formula, space group, system, theory, remark, result
CdSnPAs, "I212121, No. 24", -1% biaxial strain in the (100) plane, HSE, -, V/N 26.6 Å^3/atom
Sc4SiSe3, I4/mmm, -, r²SCAN, -, DOS within ~0.2 eV of EF 0.408 states/eV per atom
AlGa3P2Sb2, "C2, No. 5", -, GGA-PBEsol, doubtful, "orientationally averaged electronic relative permittivity εr,∞ 13.27; polarization-averaged long-wavelength refractive index 3.643"
La2LuScO6, P-6m2, -, GGA-PBEsol, -, E_form -3.26 eV per atom